Calculated properties

## 15R-zinc sulfide (space group R3m, rhombohedral), +1.5% biaxial strain in the (0001) plane
HSEsol results
remark: doubtful: a label or description may not fit the structure that was computed
computed E_gap: 3.2 eV
measured: ZnS (phase not stated): band gap 3.8 eV (n-type)

## ordered Mg₀.₂₅Cd₀.₅Hg₀.₂₅Se (space group I4̄2m, tetragonal), +2.4% biaxial strain in the (001) plane
HSE06 hybrid DFT results
computed E_gap: 1.4 eV

## B₆P₂AsSb₃ (space group P3m1, trigonal)
HSE06 hybrid DFT results
average volume per atom: 15 A^3/atom

## TlSnBr₃ (space group R3c, rhombohedral)
HSE06 hybrid DFT results
average volume per atom: 41 A^3/atom